Simulation summary

Q: What does mBEEF give for SiBr4 (C2/c)?
A: The lowest photon energy hν with α ≥ 10 μm⁻¹ is 5.668 eV, the optical reflectance for 589 nm light is 7.191 %, the optical constant n at 589 nm is 1.733, the optical constant k at λ = 589 nm is 0.000, the optical constant n at 193 nm is 2.193 and the optical constant k at λ = 193 nm is 0.198.

Task: estimate the CAM-B3LYP result for Pb<sub>2</sub>Cd<sub>2</sub>S<sub>3</sub>Se (Pmm2, No. 25).
Answer: lowest photon energy hν with α ≥ 10 μm⁻¹ 5.075 eV, optical reflectance for 589 nm light 14.14 %, optical constant n at 589 nm 2.205, optical constant k at λ = 589 nm 0.000, optical constant n at 193 nm 2.782 and optical constant k at λ = 193 nm 0.656

Task: estimate the TASK result for As<sub>4</sub>SiS<sub>8</sub> (F-43m, No. 216) (at 4.5 GPa).
Answer: lowest photon energy hν with α ≥ 10 μm⁻¹ 2.441 eV, optical reflectance for 589 nm light 34.62 %, optical constant n at 589 nm 3.859, optical constant k at λ = 589 nm 0.001, optical constant n at 193 nm 1.524 and optical constant k at λ = 193 nm 2.280

Q: What does HSE06 give for post-perovskite magnesium metasilicate?
A: The lowest photon energy hν with α ≥ 10 μm⁻¹ is 8.216 eV, the optical reflectance for 589 nm light is 6.988 %, the optical constant n at 589 nm is 1.719, the optical constant k at λ = 589 nm is 0.000, the optical constant n at 193 nm is 1.861 and the optical constant k at λ = 193 nm is 0.000.
Experiment gives MgSiO3 (clinoenstatite) a refractive index of 1.654 (at 589 nm, single value for biaxial crystal).

Q: What does LAK give for Na<sub>2</sub>ScBiSe<sub>2</sub>S<sub>2</sub> (P2/m, No. 10) (under biaxial strain of +0.5% in the (001) plane)?
A: The lowest photon energy hν with α ≥ 10 μm⁻¹ is 2.830 eV, the optical reflectance for 589 nm light is 24.78 %, the optical constant n at 589 nm is 2.982, the optical constant k at λ = 589 nm is 0.000, the optical constant n at 193 nm is 0.960 and the optical constant k at λ = 193 nm is 1.975.

Q: What does r2SCAN0 give for Ga4Al2N5P (Cm)?
A: The lowest photon energy hν with α ≥ 10 μm⁻¹ is 4.795 eV, the optical reflectance for 589 nm light is 15.73 %, the optical constant n at 589 nm is 2.315, the optical constant k at λ = 589 nm is 0.001, the optical constant n at 193 nm is 3.088 and the optical constant k at λ = 193 nm is 0.663.

Q: What does HSE06 give for CuNbO<sub>3</sub> (R-3, No. 148)?
A: The lowest photon energy hν with α ≥ 10 μm⁻¹ is 2.364 eV, the optical reflectance for 589 nm light is 33.02 %, the optical constant n at 589 nm is 3.702, the optical constant k at λ = 589 nm is 0.005, the optical constant n at 193 nm is 2.517 and the optical constant k at λ = 193 nm is 1.341.

Q: What does PBEsol give for TlYbF<sub>3</sub> (Pm-3m, No. 221)?
A: The lowest photon energy hν with α ≥ 10 μm⁻¹ is 4.476 eV, the optical reflectance for 589 nm light is 9.345 %, the optical constant n at 589 nm is 1.881, the optical constant k at λ = 589 nm is 0.000, the optical constant n at 193 nm is 2.058 and the optical constant k at λ = 193 nm is 0.880.

Q: What does r²SCAN give for PbBPO5 (P3121) (+1.2% biaxial strain in the (10-10) plane)?
A: The lowest photon energy hν with α ≥ 10 μm⁻¹ is 5.467 eV, the optical reflectance for 589 nm light is 9.340 %, the optical constant n at 589 nm is 1.880, the optical constant k at λ = 589 nm is 0.000, the optical constant n at 193 nm is 2.382 and the optical constant k at λ = 193 nm is 0.479.

Q: What does HSE06 give for copper zinc germanium sulfide (Ama2, No. 40) (under biaxial strain of -1% in the (001) plane)?
A: The lowest photon energy hν with α ≥ 10 μm⁻¹ is 2.865 eV, the optical reflectance for 589 nm light is 21.38 %, the optical constant n at 589 nm is 2.717, the optical constant k at λ = 589 nm is 0.091, the optical constant n at 193 nm is 2.576 and the optical constant k at λ = 193 nm is 1.325.
Experimentally, unstrained Cu2ZnGeS4 (phase not stated) has a refractive index of 2.65 (at 886 nm, at photon energy 1.4 eV).

Q: What does r²SCAN give for Cs<sub>4</sub>TaNb<sub>3</sub>N<sub>8</sub> (P-4, No. 81)?
A: The lowest photon energy hν with α ≥ 10 μm⁻¹ is 2.473 eV, the optical reflectance for 589 nm light is 25.48 %, the optical constant n at 589 nm is 3.038, the optical constant k at λ = 589 nm is 0.010, the optical constant n at 193 nm is 2.075 and the optical constant k at λ = 193 nm is 1.101.

Task: estimate the TASK result for chromium disilicide (Fddd, No. 70) (under +1.12% shear between [010] and [100]).
Answer: lowest photon energy hν with α ≥ 10 μm⁻¹ 1.126 eV, optical reflectance for 589 nm light 51.12 %, optical constant n at 589 nm 4.869, optical constant k at λ = 589 nm 2.323, optical constant n at 193 nm 2.980 and optical constant k at λ = 193 nm 3.287
When CrSi2 (P6222) is measured, the refractive index is 0.946 (at 163.1 nm, polycrystalline film, synchrotron ellipsometry).

Task: estimate the HSE06 result for CaNbVO<sub>6</sub> (Cm, No. 8) (under +3% shear between [010] and [100]).
Answer: lowest photon energy hν with α ≥ 10 μm⁻¹ 4.191 eV, optical reflectance for 589 nm light 13.73 %, optical constant n at 589 nm 2.177, optical constant k at λ = 589 nm 0.000, optical constant n at 193 nm 2.623 and optical constant k at λ = 193 nm 0.784

Q: What does GW (G0W0@HSE06) give for zirconium germanate (C2/m, No. 12)?
A: The lowest photon energy hν with α ≥ 10 μm⁻¹ is 7.331 eV, the optical reflectance for 589 nm light is 8.501 %, the optical constant n at 589 nm is 1.823, the optical constant k at λ = 589 nm is 0.000, the optical constant n at 193 nm is 2.135 and the optical constant k at λ = 193 nm is 0.000.

Task: estimate the HSE06 result for IrSbTe (Pmn21).
Answer: lowest photon energy hν with α ≥ 10 μm⁻¹ 1.945 eV, optical reflectance for 589 nm light 46.52 %, optical constant n at 589 nm 5.171, optical constant k at λ = 589 nm 0.771, optical constant n at 193 nm 1.755 and optical constant k at λ = 193 nm 2.482

Q: What does PBEsol give for K2NiF4-type Ba<sub>2</sub>ZrO<sub>4</sub>?
A: The lowest photon energy hν with α ≥ 10 μm⁻¹ is 4.187 eV, the optical reflectance for 589 nm light is 14.99 %, the optical constant n at 589 nm is 2.264, the optical constant k at λ = 589 nm is 0.000, the optical constant n at 193 nm is 2.157 and the optical constant k at λ = 193 nm is 1.131.

Task: estimate the PBEsol result for Ga<sub>2</sub>Al<sub>3</sub>P<sub>5</sub> (Cm, No. 8) (+0.75% [100] uniaxial strain).
Answer: lowest photon energy hν with α ≥ 10 μm⁻¹ 2.942 eV, optical reflectance for 589 nm light 31.60 %, optical constant n at 589 nm 3.568, optical constant k at λ = 589 nm 0.010, optical constant n at 193 nm 1.195 and optical constant k at λ = 193 nm 2.754

Q: What does HSE06 give for reidite (zirconium silicate) (I4<sub>1</sub>/a, No. 88) (at 4 GPa)?
A: The lowest photon energy hν with α ≥ 10 μm⁻¹ is 6.317 eV, the optical reflectance for 589 nm light is 10.29 %, the optical constant n at 589 nm is 1.945, the optical constant k at λ = 589 nm is 0.000, the optical constant n at 193 nm is 2.429 and the optical constant k at λ = 193 nm is 0.228.
Experimentally, ZrSiO4 (zircon, I41/amd) at ambient pressure has a refractive index of 1.92 (at 589 nm, 298 K).

Task: estimate the DD-RSH-CAM result for SrSbAsO<sub>6</sub> (P312, No. 149) (under +1.5% shear between [1-100] and [0001]).
Answer: lowest photon energy hν with α ≥ 10 μm⁻¹ 7.564 eV, optical reflectance for 589 nm light 6.651 %, optical constant n at 589 nm 1.695, optical constant k at λ = 589 nm 0.000, optical constant n at 193 nm 1.883 and optical constant k at λ = 193 nm 0.000

Q: What does HSE06 give for Li<sub>6</sub>Sr<sub>4</sub>TaNbN<sub>8</sub> (C2, No. 5)?
A: The lowest photon energy hν with α ≥ 10 μm⁻¹ is 4.245 eV, the optical reflectance for 589 nm light is 16.92 %, the optical constant n at 589 nm is 2.397, the optical constant k at λ = 589 nm is 0.000, the optical constant n at 193 nm is 2.699 and the optical constant k at λ = 193 nm is 1.624.

Q: What does r2SCAN+rVV10 give for SnGeIn<sub>2</sub>O<sub>5</sub> (P3m1, No. 156)?
A: The lowest photon energy hν with α ≥ 10 μm⁻¹ is 1.129 eV, the optical reflectance for 589 nm light is 25.95 %, the optical constant n at 589 nm is 2.884, the optical constant k at λ = 589 nm is 0.701, the optical constant n at 193 nm is 1.290 and the optical constant k at λ = 193 nm is 1.510.

Task: estimate the r²SCAN result for Mg2HgBeTe4 (P3m1).
Answer: lowest photon energy hν with α ≥ 10 μm⁻¹ 2.528 eV, optical reflectance for 589 nm light 24.11 %, optical constant n at 589 nm 2.911, optical constant k at λ = 589 nm 0.217, optical constant n at 193 nm 1.694 and optical constant k at λ = 193 nm 2.360

Q: What does PBEsol give for NaZrPO<sub>5</sub> (C2/c, No. 15) (+3.6% biaxial strain in (001), no Poisson relaxation)?
A: The lowest photon energy hν with α ≥ 10 μm⁻¹ is 4.527 eV, the optical reflectance for 589 nm light is 9.850 %, the optical constant n at 589 nm is 1.915, the optical constant k at λ = 589 nm is 0.000, the optical constant n at 193 nm is 1.721 and the optical constant k at λ = 193 nm is 0.662.

Q: What does evGW0@r2SCAN give for MgSe (I-43m)?
A: The lowest photon energy hν with α ≥ 10 μm⁻¹ is 5.765 eV, the optical reflectance for 589 nm light is 8.725 %, the optical constant n at 589 nm is 1.838, the optical constant k at λ = 589 nm is 0.000, the optical constant n at 193 nm is 2.779 and the optical constant k at λ = 193 nm is 0.418.
Experimentally, MgSe (halite type, Fm-3m) has a refractive index of 2.48 (at 589 nm).